With r2SCAN+rVV10 with HSE06 band edges, we obtain for a MoSSe/Mo₀.₇₅W₀.₂₅Se₂ heterobilayer (remark: this method failed a lab check: barrier for holes) a hole barrier from the lower sheet into the upper of 0.0711 eV.